Q: What does DFT-PBEsol give for Cu-site Co (CoCu) (next to 5 Al, 2 Cu and 3 Pt) in Al4 Cu3 Pt2 in P2/m (on 1 of 12 sublattice sites)?
A: The density of states within about 0.4 eV of the Fermi level is 0.359 states/eV per atom.

Task: estimate the r2SCAN+D3(BJ) result for a neutral vacancy on the O sublattice (VO) in Ga2 O1 Ti6 in Fm3̄m (36-atom supercell, elemental reference states).
Answer: formation energy 6.17 eV

Q: What does DFT-PBEsol give for Pd3Al in P4/mbm (remark: doubtful)?
A: The extinction coefficient at 589 nm is 4.088 and the refractive index at 193 nm is 1.456.

Task: estimate the HSE12 result for Zr2NiAsP in P63/mmc.
Answer: calculated band gap 0.00 eV

Q: What does hybrid DFT (HSE06) give for the Be1 Se1 Te3 Zn3 (010) surface in Cm (slab thickness = 4.1 Å)?
A: The calculated band gap is 3.80 eV.

Task: estimate the r2SCAN+D4 result for O-site S (SO) (site 1 of 3) in O3 Sr2 Zn1 in Pnma (on 1 of 24 sublattice sites).
Answer: calculated widest gap near the Fermi level 3.282 eV and calculated gap between filled and empty levels 3.282 eV

Q: What does DFT (LDA) give for the Bi4 Pd1 Rh1 (101) surface in P4/mmm (slab thickness = 11.6 Å)?
A: The work function is 4.24 eV.

In experiments on Cu2 P1 (phase not stated), the density is 6.4 g/cm³.
Task: estimate the DFT (r2SCAN) result for Cu2 P1 in Fm3̄m.
Answer: lattice constant a 5.446 Å, density 6.500 g/cm³, mean distance to the nearest neighbour 2.358 Å and shortest distance between two atoms 2.358 Å

Q: What does DFT-PBEsol give for a neutral F interstitial in Cs3RbK2Bi2 in P3m1 (32-atom cell, from the pure elements)?
A: The formation energy is -4.38 eV.

Task: estimate the DFT (r2SCAN) result for the ordered Mg₀.₅Cd₀.₅O (100) surface in Pmmn (slab thickness = 9.4 Å).
Answer: ionization energy 4.74 eV

Q: What does optB86b-vdW give for Se-site As (AsSe) (3-fold site) in Ba1 Se3 Si1 in C2/m (As doping level: 16.7%)?
A: The calculated widest gap near the Fermi level is 1.451 eV and the calculated gap between filled and empty levels is 0.000 eV.

Task: estimate the DFT (LDA) result for Ag2 Si1 Te3 in Cmc2₁.
Answer: volume 28.6 Å³/atom